Computed values

At the r2SCAN+rVV10 level, the reaction Si-Si + H2O → Si-OH + H-Si of one molecule with one Si-Si bond in a-SiC:H with 42 at.% H (modeled as Si40C44H60) (at one 2.39 Å bond picked for a low transition state, with the attacked Si bonded to 2 C and 2 Si, and the leaving Si to 1 H, 2 C and 1 Si at angles of 98°, 116° and 116° to the bond) (remark: the glass is a bond-switching model) shows a ΔE_ZPE (free gas + empty glass → pre-reactive complex) of 0.05 eV, a ΔZPE‡ relative to the separated gas molecule and glass host of -0.01 eV and a ΔE_ZPE for the reaction (starting from the free gas and the empty glass) of 0.05 eV. At the r2SCAN+rVV10 level, the reaction P-O + NH3 → P-NH2 + H-O of one molecule with one P-O bond in phosphosilicate glass with one P to eight Si (modelled as Si32P4O74) (at one 1.59 Å bond picked for a low transition state, with the attacked P bonded to 4 O, and the leaving O to 2 P at an angle of 132° to the bond) (remark: the glass is a bond-switching model) shows a ΔE_ZPE (free gas + empty glass → pre-reactive complex) of 0.10 eV and a ΔE_ZPE for the reaction (starting from the free gas and the empty glass) of 0.12 eV.